* InAlAsSb (P4/mmm, no. 123): r²SCAN average volume per atom 23.5 A^3/atom
* Mg₃Hg₅S₈ (R3m, no. 160): PET-OMAD-S (machine-learned potential) average volume per atom 24.2 A^3/atom